DFT results

formula & symmetry & case & functional & result & experimental value \\
\hline
InAlP2 & I-42d, no. 122 & Cd_In, 1 in 8 & HSE & theoretical maximum gap around the Fermi energy 2.297 eV; theoretical energy of the lowest unoccupied state relative to the highest occupied state 0.000 eV & Al0.5In0.5P (alloy, F-43m): smallest direct gap = 2.61 eV (film, 6e+17 carriers per cm³, p-type cladding layer in laser structure, photoreflectance) \\
SnCo3Ge2 & P6/mmm, no. 191 & neutral Co_Sn, 36-atom cell, from the pure elements & r²SCAN & defect formation energy 1.63 eV & - \\
Sr4CaTe5(110) slab & I4/mmm, no. 139 & 9.8 Å film & GGA-PBEsol & γ_surf 0.33 J m-2 & - \\
Na2SrO2(11-20) slab & P-3m1, no. 164 & 7.5 Å film & r²SCAN & ionisation energy 3.66 eV & - \\